Relaxed structures from a DFT study of these cases, among others:
- the reaction S(surface) + 2 H2O(g) → 2 O(surface) + H2S(g) + H2(g) on monolayer MoS2, after replacing 0.7 S per nm² by 2 O each
- the reaction S(surface) + O2(g) → 2 O(surface) + 1/2 S2(g) on monolayer MoS2, after replacing 0.7 S per nm² by 2 O each
- the removal of one surface atom as SO(g) on monolayer MoS2, after replacing 0.7 S per nm² by 2 O each
- the removal of one surface atom as SO2(g) on monolayer MoS2, after replacing 0.7 S per nm² by 2 O each
- the removal of one surface atom as S(g) on monolayer MoS2
- the reaction S(surface) + 2 H2O(g) → 2 O(surface) + H2S(g) + H2(g) on monolayer MoS2, after replacing 2.9 S per nm² by 2 O each
- the reaction S(surface) + O2(g) → 2 O(surface) + 1/2 S2(g) on monolayer MoS2, after replacing 2.9 S per nm² by 2 O each
- the removal of one surface atom as SO(g) on monolayer MoS2, after replacing 2.9 S per nm² by 2 O each

They can include metastable forms and reference structures, such as a clean host or a free molecule. Learned potentials proposed many of the starting structures, and made any amorphous part.

The surface at one coverage (Mo16O2S31), relaxed in r2SCAN+rVV10 with the first 16 atoms held:
49
Lattice="12.6927 0 0 -6.3464 10.9922 0 0 0 23" pbc="T T F"
S 1.587 0.916 2
S 4.761 0.918 2.008
S 7.933 0.918 2.01
S 11.105 0.917 2.008
S -0.001 3.667 2.007
S 3.173 3.667 2.008
S 6.347 3.666 2.01
S 9.519 3.666 2.01
S -1.586 6.415 2.01
S 1.587 6.414 2.009
S 4.76 6.414 2.01
S 7.933 6.414 2.01
S -3.172 9.161 2.008
S 0.001 9.162 2.009
S 3.172 9.161 2.009
S 6.346 9.16 2.008
Mo 0.051 1.801 3.555
Mo 3.122 1.801 3.555
Mo 6.317 1.847 3.564
Mo 9.549 1.847 3.564
Mo -1.586 4.577 3.57
Mo 1.587 4.574 3.564
Mo 4.76 4.576 3.57
Mo 7.933 4.58 3.57
Mo -3.176 7.335 3.569
Mo -0.003 7.331 3.568
Mo 3.177 7.331 3.568
Mo 6.35 7.335 3.57
Mo -4.76 10.137 3.556
Mo -1.592 10.083 3.567
Mo 1.587 10.055 3.561
Mo 4.765 10.082 3.567
O 1.586 0.916 4.647
S 7.933 0.921 5.038
S 4.716 0.919 5.127
S 11.15 0.918 5.127
S 0.021 3.63 5.12
S 3.153 3.63 5.121
S 6.343 3.665 5.131
S 9.524 3.665 5.131
S -1.588 6.414 5.125
S 1.587 6.408 5.12
S 4.761 6.414 5.125
S 7.934 6.418 5.124
S -3.194 9.196 5.122
S -0.004 9.164 5.127
S 3.178 9.165 5.127
S 6.368 9.197 5.122
O 7.933 0.917 6.511

The surface at one coverage (Mo16O8S28), relaxed in r2SCAN+rVV10 with the first 16 atoms held:
52
Lattice="12.6927 0 0 -6.3464 10.9922 0 0 0 23" pbc="T T F"
S 1.587 0.916 2
S 4.761 0.918 2.008
S 7.933 0.918 2.01
S 11.105 0.917 2.008
S -0.001 3.667 2.007
S 3.173 3.667 2.008
S 6.347 3.666 2.01
S 9.519 3.666 2.01
S -1.586 6.415 2.01
S 1.587 6.414 2.009
S 4.76 6.414 2.01
S 7.933 6.414 2.01
S -3.172 9.161 2.008
S 0.001 9.162 2.009
S 3.172 9.161 2.009
S 6.346 9.16 2.008
Mo -1.554 4.601 3.545
Mo 1.463 4.58 3.513
Mo 4.79 4.671 3.531
Mo -0.059 7.217 3.526
Mo 6.342 7.309 3.548
Mo 1.688 10.067 3.537
Mo 4.744 10.097 3.538
Mo 6.348 1.835 3.579
Mo -0.004 1.896 3.562
Mo 3.171 1.853 3.572
Mo 9.534 1.852 3.571
Mo 7.953 4.588 3.573
Mo -3.123 7.294 3.567
Mo -4.759 10.078 3.569
Mo -1.566 10.065 3.575
O -0.023 3.7 4.64
O -1.573 6.372 4.633
O 1.203 6.16 4.793
O 4.878 6.389 4.782
O 3.249 9.338 4.79
S 4.761 0.917 5.127
S 7.958 0.901 5.111
S 1.574 0.962 5.122
S 11.125 0.952 5.119
S 6.337 3.699 5.108
S 9.582 3.704 5.139
S 3.132 3.777 5.073
S 7.961 6.415 5.124
S -3.139 9.128 5.125
S 0.083 9.071 5.075
S 6.34 9.169 5.136
Mo 4.07 7.851 5.759
S 1.348 6.125 6.513
O 2.321 7.36 6.514
O 0.098 6.573 7.057
O 4.765 8.056 7.26

The surface at one coverage (Mo16O8S28, net moment 2 μB), relaxed in r2SCAN+rVV10 with the first 16 atoms held:
52
Lattice="12.6927 0 0 -6.3464 10.9922 0 0 0 23" pbc="T T F"
S 1.587 0.916 2
S 4.761 0.918 2.008
S 7.933 0.918 2.01
S 11.105 0.917 2.008
S -0.001 3.667 2.007
S 3.173 3.667 2.008
S 6.347 3.666 2.01
S 9.519 3.666 2.01
S -1.586 6.415 2.01
S 1.587 6.414 2.009
S 4.76 6.414 2.01
S 7.933 6.414 2.01
S -3.172 9.161 2.008
S 0.001 9.162 2.009
S 3.172 9.161 2.009
S 6.346 9.16 2.008
Mo 1.545 4.626 3.537
Mo 6.383 7.226 3.49
Mo -0.005 7.308 3.535
Mo 4.672 10.08 3.475
Mo 0.001 1.815 3.565
Mo 3.169 1.846 3.58
Mo 6.355 1.841 3.582
Mo 9.521 1.838 3.572
Mo -1.601 4.577 3.566
Mo 4.804 4.642 3.555
Mo 7.941 4.635 3.559
Mo -3.235 7.31 3.564
Mo -4.814 10.046 3.567
Mo -1.593 10.067 3.585
Mo 1.632 10.052 3.565
O 7.902 6.43 4.632
O 5.989 8.933 4.666
O 1.395 6.349 4.754
O 5.08 6.424 4.805
O 3.286 9.252 4.79
S 1.568 0.883 5.122
S 4.758 0.924 5.131
S 7.951 0.897 5.119
S 11.108 0.865 5.103
S -0.009 3.653 5.103
S 6.366 3.719 5.123
S 9.502 3.693 5.136
S 3.176 3.768 5.093
S -1.627 6.415 5.113
S -3.255 9.124 5.13
S 0.044 9.132 5.106
Mo 4.415 8.001 5.796
S 1.47 6.621 6.461
O 3.017 6.793 6.503
O 1.172 5.371 7.113
O 5.02 8.507 7.257

The surface at one coverage (Mo16O16S24), relaxed in r2SCAN+rVV10 with the first 16 atoms held:
56
Lattice="12.6927 0 0 -6.3464 10.9922 0 0 0 23" pbc="T T F"
S 1.587 0.916 2
S 4.761 0.918 2.008
S 7.933 0.918 2.01
S 11.105 0.917 2.008
S -0.001 3.667 2.007
S 3.173 3.667 2.008
S 6.347 3.666 2.01
S 9.519 3.666 2.01
S -1.586 6.415 2.01
S 1.587 6.414 2.009
S 4.76 6.414 2.01
S 7.933 6.414 2.01
S -3.172 9.161 2.008
S 0.001 9.162 2.009
S 3.172 9.161 2.009
S 6.346 9.16 2.008
Mo 3.208 1.782 3.543
Mo 6.336 1.783 3.56
Mo 9.418 1.843 3.578
Mo 7.986 4.543 3.573
Mo -1.611 4.568 3.552
Mo 1.484 4.559 3.58
Mo 4.773 4.617 3.576
Mo -3.135 7.297 3.573
Mo -0.089 7.26 3.591
Mo 6.335 7.303 3.562
Mo -4.745 10.129 3.569
Mo -1.576 10.136 3.564
Mo 1.614 10.107 3.555
Mo 4.663 10.069 3.57
Mo 0.125 1.885 3.67
Mo 3.29 7.385 3.677
O 1.75 0.923 4.621
O 4.765 0.915 4.646
O 7.87 0.941 4.646
O -0.029 3.707 4.616
O 9.535 3.653 4.639
O 4.874 6.418 4.63
O 3.187 9.224 4.614
O -1.647 6.36 4.652
O 10.38 0.589 4.929
O 0.885 6.025 4.967
S 3.145 3.628 5.104
S 6.372 3.616 5.145
S 7.965 6.377 5.137
S -3.148 9.197 5.139
S 0.021 9.198 5.114
S 6.299 9.185 5.114
O -0.3 1.495 5.666
O 2.82 7.089 5.702
S 11.098 1.07 6.32
S 1.637 6.441 6.371
O 10.322 2.161 6.798
O 1.968 5.229 7.039
O 0.788 7.37 7.036
O 4.926 10.901 7.122

The surface at one coverage (Mo16O24S20), relaxed in r2SCAN+rVV10 with the first 16 atoms held:
60
Lattice="12.6927 0 0 -6.3464 10.9922 0 0 0 23" pbc="T T F"
S 1.587 0.916 2
S 4.761 0.918 2.008
S 7.933 0.918 2.01
S 11.105 0.917 2.008
S -0.001 3.667 2.007
S 3.173 3.667 2.008
S 6.347 3.666 2.01
S 9.519 3.666 2.01
S -1.586 6.415 2.01
S 1.587 6.414 2.009
S 4.76 6.414 2.01
S 7.933 6.414 2.01
S -3.172 9.161 2.008
S 0.001 9.162 2.009
S 3.172 9.161 2.009
S 6.346 9.16 2.008
Mo 3.15 1.863 3.546
Mo 6.274 1.855 3.548
Mo 4.735 4.57 3.539
Mo 3.13 7.247 3.535
Mo 0.09 7.36 3.541
Mo 0.129 1.836 3.582
Mo 1.617 4.646 3.552
Mo -1.506 10.007 3.581
Mo 1.585 10.031 3.636
Mo 7.697 4.519 3.689
Mo 6.19 7.169 3.694
Mo -2.994 7.391 3.716
Mo 9.201 1.915 3.755
Mo -1.419 4.666 3.828
Mo 4.69 9.748 3.785
Mo -4.792 10.312 3.752
O 9.477 5.513 4.128
O -4.676 8.278 4.071
O 11.036 2.614 4.152
O 9.656 0.077 4.292
O 6.009 10.989 4.47
O 1.576 6.423 4.646
O 7.627 0.982 4.691
O 1.655 1.184 4.669
O 6.188 3.604 4.67
O 4.604 6.308 4.663
O -1.261 6.563 4.691
O 3.065 8.842 4.701
O 0.146 9.141 4.655
O 0.269 3.782 4.798
O 7.221 6.018 4.837
O 8.8 3.331 4.866
O 5.743 8.646 4.887
O -2.41 8.841 5.019
S 4.733 0.891 5.127
S 3.18 3.718 5.137
O -4.317 10.106 5.804
O -1.628 4.463 5.998
S -3.324 9.16 6.414
S -0.333 3.918 6.5
O -3.841 7.872 6.731
O -0.371 2.563 6.92
O 0.534 4.863 7.104
O -2.426 9.822 7.292

The surface at one coverage (Mo16O32S16), relaxed in r2SCAN+rVV10 with the first 16 atoms held:
64
Lattice="12.6927 0 0 -6.3464 10.9922 0 0 0 23" pbc="T T F"
S 1.587 0.916 2
S 4.761 0.918 2.008
S 7.933 0.918 2.01
S 11.105 0.917 2.008
S -0.001 3.667 2.007
S 3.173 3.667 2.008
S 6.347 3.666 2.01
S 9.519 3.666 2.01
S -1.586 6.415 2.01
S 1.587 6.414 2.009
S 4.76 6.414 2.01
S 7.933 6.414 2.01
S -3.172 9.161 2.008
S 0.001 9.162 2.009
S 3.172 9.161 2.009
S 6.346 9.16 2.008
Mo 2.941 1.794 3.282
Mo 9.291 1.795 3.289
Mo -3.402 7.292 3.289
Mo 2.944 7.291 3.289
Mo -1.281 4.669 3.411
Mo 5.066 4.669 3.412
Mo -1.282 10.166 3.411
Mo 5.065 10.165 3.41
O 3.563 0.262 4.356
O 9.915 0.263 4.36
O -2.778 5.759 4.36
O 3.566 5.758 4.361
O 4.334 3.138 4.669
O 10.68 3.139 4.672
O 0.16 5.253 4.715
O 6.505 5.255 4.716
O -2.013 8.636 4.672
O 4.333 8.635 4.671
O -6.186 10.749 4.712
O 0.158 10.751 4.715
O 1.76 2.081 4.837
O 8.107 2.081 4.843
O 1.76 7.577 4.843
O 8.107 7.577 4.843
Mo 1.396 0.512 5.827
Mo 7.74 0.512 5.831
Mo 1.395 6.007 5.83
Mo 7.741 6.009 5.831
Mo 3.568 3.149 6.362
Mo 9.913 3.15 6.366
Mo -2.78 8.646 6.365
Mo 3.566 8.647 6.365
O 2.2 4.417 6.478
O 8.545 4.418 6.479
O -4.147 9.914 6.477
O 2.197 9.914 6.478
O 3.12 1.54 6.907
O 9.466 1.541 6.913
O -3.226 7.037 6.912
O 3.121 7.038 6.912
O 0.431 1.043 7.071
O 6.774 1.043 7.076
O 0.43 6.537 7.075
O 6.775 6.539 7.076
O -1.573 3.692 7.388
O 4.775 3.69 7.385
O -1.573 9.189 7.388
O 4.773 9.19 7.387
